DFT results

Si(111) terminated with one H per outermost Si atom, etch step (*Si)2SiBr2 + Br(g) → (*Si)SiBr3 + *Si• (Br• breaking the Si-Si back bond; once the site has reacted with 1 HBr), surface area of 1.15 nm² per cell by HSE06-D3(BJ)//r2SCAN+rVV10 with a ωB97M-V cluster correction (remark: not checked against measurements; without the halogen atom's spin-orbit coupling) => adsorption energy of the unreacted molecule (negative = exothermic) -0.29 eV
hydroxylated α-cristobalite SiO2(101) with 4.9 single silanols per nm², reaction O-AlCl2* + NH3 → O-AlCl(NH2)* + HCl (co-reactant's ligand exchange; following O-H* + AlCl3 → O-AlCl2* + HCl; the grafted Al is bonded to one O and one OH of the surface), A = 1.63 nm² per surface cell by HSE06-D3(BJ)//r2SCAN+rVV10 (remark: not checked against measurements) => precursor-state adsorption energy before reaction (negative = bound) -0.92 eV, reaction energy ΔE, separated reactants → separated products 0.75 eV